First-principles data

GaSe, sheet / PBE / calculated band gap Eg: 2.1 eV
YReRu2Si2 (space group No. 65) / PBE / density of states within about 0.2 eV of the Fermi energy: 0.827 states/eV per atom
ZrTaNbSi6 (space group No. 3) / r2SCAN / V/N: 15 Å³/atom
Mg2CeCu9 (space group P63/mmc), -3% biaxial strain in the (11-20) plane / LDA / density of states within about 0.4 eV of the Fermi energy: 0.826 states/eV per atom / strain energy: 17.60 meV/atom / average in-plane stress (tensile positive): -7.015 GPa